Calculations on ScGa2BN4 (R3m) with PBEsol yield a hole effective mass (harmonic mean over directions) of 0.662 m₀.